Computed values

Q: What does rev-vdW-DF2 give for a bilayer of GaSe-type GaInSe2 (Se-Ga-In-Se from the bottom) midway between AbbA BccB and AbbA CaaC stacking (sites lettered from the bottom, anions in capitals) (remark: not checked against measurements; sensitive to the choice of valence shells)?
A: The energy relative to AbbA BccB stacking is 18.90 meV per unit cell and the interlayer spacing between the facing atomic planes is 3.237 Å.

Task: estimate the r²SCAN+rVV10 result for a bilayer of GaSe-type In2SSe (S-In-In-Se from the bottom) with its upper layer shifted 5/6 of the cell's long diagonal from AbbA AbbA stacking (sites lettered from the bottom, anions in capitals, AbbA BccB is at 1/3) (remark: not checked against measurements).
Answer: energy relative to AbbA BccB stacking 55.02 meV per unit cell, interlayer spacing between the facing atomic planes 3.501 Å and electrostatic potential step (vacuum above minus below) 350.7 mV